Formula  Symmetry  Case  Functional  Remark  Result  experiment
La2Y2Ge2O  I4/mmm  -  PBEsol  doubtful: the average over energy may be far from the value at the Fermi level itself, and can even change the other way  density of states N(E) averaged over approximately EF ± 0.2 eV 0.983 states/eV per atom  -
CeNi2B2C  I4/mmm  -  PBEsol  -  density of states N(E) averaged over approximately EF ± 0.2 eV 0.948 states/eV per atom  -
Nb5Ir  Cmmm  -  HSE06  -  density of states N(E) averaged over approximately EF ± 0.2 eV 0.561 states/eV per atom  -
SrCoAl6  P4/mmm  -  PBEsol  -  density of states N(E) averaged over approximately EF ± 0.2 eV 0.411 states/eV per atom; G_VRH 49.60 GPa; polycrystalline Young's modulus (Hill) 122.8 GPa; elastic stiffness constant C11 141.2 GPa; elastic stiffness constant C12 40.39 GPa; elastic stiffness constant C13 50.33 GPa  -
MgCdPd3Si  R3m  -0.8% uniaxial strain parallel to [1-100]  r²SCAN  -  density of states N(E) averaged over approximately EF ± 0.2 eV 0.195 states/eV per atom; ΔE vs. the undeformed cell 0.506 meV/atom; uniaxial tensile stress (negative in compression) -1.243 GPa  -
CdYSn2  P4/mmm  -  r²SCAN  -  density of states N(E) averaged over approximately EF ± 0.2 eV 0.406 states/eV per atom; avg. Fermi velocity vF 7.954 10⁵ m/s  -
Ir2GaAl  P4/mmm  cell parameters taken from Co2GaAl  WC  -  density of states N(E) averaged over approximately EF ± 0.2 eV 0.246 states/eV per atom; avg. Fermi velocity vF 4.131 10⁵ m/s  -
Ag2Ru5  I4/mmm  -  HSE06  -  density of states N(E) averaged over approximately EF ± 0.2 eV 0.763 states/eV per atom  -
Sr2YScAg4Zn2  C222  -  HSE06  -  density of states N(E) averaged over approximately EF ± 0.2 eV 0.691 states/eV per atom  -
NiBi2  C2/m  ε = +2.4% along [001], all other strain components zero  vdW-DF2  -  density of states N(E) averaged over approximately EF ± 0.2 eV 0.493 states/eV per atom  -
Ta2Sn  P63/mmc  cell parameters taken from Ta2Al  r²SCAN  -  density of states N(E) averaged over approximately EF ± 0.2 eV 0.697 states/eV per atom  -
FeNi3  I4/mmm  cell parameters taken from FePd3  HSE06  -  density of states N(E) averaged over approximately EF ± 0.2 eV 0.364 states/eV per atom; near-EF spin polarization -32.22 %; largest on-site spin moment 3.594 μB  unstrained FeNi3 (phase not stated): ordered moment = 2.91 μB (for Fe)
RhCuTe4  P2/m  2 GPa  OFR2  -  density of states N(E) averaged over approximately EF ± 0.2 eV 0.381 states/eV per atom  -
Ti4RuPd  P4/mmm  -  HSE03  -  density of states N(E) averaged over approximately EF ± 0.2 eV 0.553 states/eV per atom  -
Sc4InAl  P-6m2  -  BEEF-vdW  -  density of states N(E) averaged over approximately EF ± 0.2 eV 1.392 states/eV per atom; G_VRH 41.73 GPa; polycrystalline Young's modulus (Hill) 103.9 GPa; elastic stiffness constant C11 126.9 GPa; elastic stiffness constant C12 59.24 GPa; elastic stiffness constant C13 26.86 GPa  -
NbV2Al3  C2/m  -  r2SCAN-L  -  density of states N(E) averaged over approximately EF ± 0.2 eV 0.626 states/eV per atom  -